DFT results

According to r2SCAN+rVV10, Na₂HfO₃ (sodium hafnate) (C2/m) has a theoretical smallest direct gap of 5.48 eV.
According to HSE06, K₂Si₄O₉ (potassium tetrasilicate) (R3m) has a theoretical smallest direct gap of 5.68 eV.
At the HSE06 level, ThCdAs₂ (P3m1) shows a theoretical smallest direct gap of 1.79 eV.
At the HSE06 level, Zn₂Ga₂O₅ (R3m) shows a theoretical smallest direct gap of 2.98 eV and a theoretical Eg (with SOC) of 2.97 eV.
According to HSE06, LiCr4Tc(CO)20(C2HNF2)3(CN)F2 (P1) has a theoretical smallest direct gap of 3.54 eV.
At the HSE06 level, Mn₃PdO₈·4H₂O (P-1) shows a theoretical smallest direct gap of 2.79 eV and a theoretical Eg (with SOC) of 2.79 eV.
At the r2SCAN level, BeGeSi₅N₈ (Pm) shows a theoretical smallest direct gap of 2.59 eV.
According to HSE06, Cr₃(BO₃)₂ (Pnnm) has a theoretical smallest direct gap of 3.74 eV, a crystal density of 4.05 g/cc and a formation energy ΔEcp relative to the most competing phases of 83 meV/atom.
According to HSE06, AgMg3GaTe5 (P21) has a theoretical smallest direct gap of 2.02 eV and a theoretical Eg (with SOC) of 1.79 eV.
According to HSE06, Lu₃ScO₆ (R-3) has a theoretical smallest direct gap of 5.92 eV, a crystal density of 8.22 g/cc and a formation energy ΔEcp relative to the most competing phases of -2 meV/atom.
According to HSE06, BaSr₂As₂S₆ (Cc) has a theoretical smallest direct gap of 3.06 eV.
According to HSE06, V₃O₇ (trivanadium heptaoxide) (C2/c) has a theoretical smallest direct gap of 1.87 eV.